Computed values

## CuPt-ordered InGaSb2 (R3m), (11-20)-oriented surface, 4.5-Å-thick slab
r²SCAN+D4 results
electron affinity χ: 3.7 eV

## Ge-IV, (110)-oriented surface, 7.4-Å-thick slab passivated with hydrogen
PBE results
electron affinity χ: 3.9 eV

## Ga3PAsSb (P3m1), (11-20)-oriented surface, 6.1-Å-thick slab
PBEsol results
electron affinity χ: 4.8 eV

## Hf2PtNiGe2 (R3m), (11-20)-oriented surface, 4.2-Å-thick slab
PBE results
electron affinity χ: 3.8 eV

## ferroelectric LiTaO3, (11-20)-oriented surface, 10.4-Å-thick slab
r²SCAN+rVV10 results
electron affinity χ: 3.2 eV

## CuPt-ordered Ga2PAs (R3m), (11-20) surface, 4.0 Å film
WC results
electron affinity χ: 3.7 eV

## paraguanajuatite (Bi2Se3), two-dimensional (2D) nanosheet, layer count 1
RPBE results
electron affinity χ: 4.8 eV

## ScHgGaO4 (R3m), (11-20) surface, 6.7 Å film
LDA results
electron affinity χ: 5.0 eV